Simulation summary

| Compound | Space group | Case | Method | Remark | Result | observed |
|---|---|---|---|---|---|---|
| monoclinic hafnia | P2₁/c | under uniaxial strain of +3% in the [001] direction, other dimensions fixed | OFR2 | - | calculated band gap 4.13 eV | unstrained HfO2 (monoclinic, P21/c): band gap 5.7 eV |
| Pt3Se2 | R32 | - | WC | - | formation energy 0.07 eV/atom | - |
| PtNiS4 | P2/m | - | r²SCAN+D3(BJ) | - | density of states within about 0.2 eV of the Fermi level 0.254 states/eV per atom | - |
| Zr₂TiCu | P4/mmm | ε_biax = +2% in the (100) plane | AM05 | - | density of states within about 0.2 eV of the Fermi level 0.842 states/eV per atom; mean Fermi velocity 2.746 10⁵ m/s | - |
| Sn₃S₂SeTe₃ | R3 | - | rVV10 | without LO-TO splitting | highest zone-center phonon frequency 240 cm-1 | - |
| Sr₂CN₂F₂ | P3̄m1 | under uniaxial strain of -0.5% in the [11̄00] direction | r²SCAN | - | calculated smallest direct gap 4.127 eV | - |
| TaNbBi2 | Pmm2 | - | PBEsol | - | volume 22.4 Å³/atom | - |
| LaGaGe | P6/mmm | - | PBEsol | - | resistivity times mean free path, ρλ (in the basal plane) 25.42 10⁻¹⁶ Ω m²; resistivity times mean free path, ρλ (along c) 33.44 10⁻¹⁶ Ω m²; Poisson's ratio (Hill average) 0.221; longitudinal speed of sound in a polycrystal 4.530 km/s; transverse speed of sound in a polycrystal 2.710 km/s; elastic Debye temperature 314.9 K | - |
| Al₂CO (aluminum monoxycarbide) | P4̄m2 | - | TM | - | mean electron effective mass 0.27 m_e | - |
| SrNi₂In₂ | I4/mmm | - | r²SCAN | - | formation energy -0.22 eV/atom | - |
| GaIn₂Sb₃ | P3m1 | - | PBEsol | - | formation energy -0.07 eV/atom | - |
| Sr₃S₂Se | P3̄m1 | - | PBEsol | - | hole mass (harmonic mean over directions) 0.511 m_e; shear modulus (Hill average) 32.68 GPa; Young's modulus (Hill average) 80.65 GPa; elastic constant C11 91.53 GPa; elastic constant C12 25.89 GPa | - |
| Sn₃AuN | Pm3̄m | - | r²SCAN | doubtful | density of states within about 0.2 eV of the Fermi level 0.676 states/eV per atom | - |
| Sc2VAlN | P4/mmm | - | MS2 | - | net magnetic moment 0.26 μB/atom | - |
| Ti₂FeIr₂CuGa₂ | P4̄m2 | - | PBEsol | - | volume 13.4 Å³/atom | - |
| Rb2HgGeSe4 | I-42m | - | PET-OMAD-S (machine-learned potential) | - | lowest optical phonon at the zone centre (negative if imaginary) 36.44 cm⁻¹ | - |
| BiSb₃Se₆ | Pm | - | r²SCAN+D3(BJ) | - | mean electron effective mass 0.14 m_e | - |
| anti-rutile dititanium nitride | - | - | vdW-DF | - | density of states within about 0.4 eV of the Fermi level 0.558 states/eV per atom | - |
| ordered In₀.₂₅Al₀.₇₅Sb | P4̄3m | external pressure of 3 GPa | LDA | - | volume 28.6 Å³/atom | - |
| AgNi4Zn5 | P4/mmm | - | PBEsol | - | phonon-limited resistivity at 300 K 5.0 μΩ cm | - |
| inverse Heusler Mn₂FeGa | F4̄3m | - | PBEsol | doubtful | elastic constant C12 166.7 GPa; elastic constant C44 133.0 GPa; largest spin moment on one atom 2.530 μB; Poisson's ratio (Hill average) 0.327 | - |
| Ta₂Ti₄CN₂ | C2 | - | PBEsol | - | density of states within about 0.2 eV of the Fermi level 0.692 states/eV per atom; shear modulus (Hill average) 119.5 GPa; Young's modulus (Hill average) 306.4 GPa; Poisson's ratio (Hill average) 0.282; longitudinal speed of sound in a polycrystal 6.706 km/s; transverse speed of sound in a polycrystal 3.697 km/s | - |
| ordered Sc₀.₂₅Al₀.₇₅N | P3m1 | -3% (0001) biaxial strain, out-of-plane dimension fixed | r²SCAN | - | energy relative to the unstrained cell 31.88 meV/atom; mean in-plane stress, positive in tension -15.58 GPa | - |
| LaFeGa₅ | P4/mmm | - | r²SCAN+rVV10 | not the ground state; doubtful | formation energy -0.29 eV/atom | - |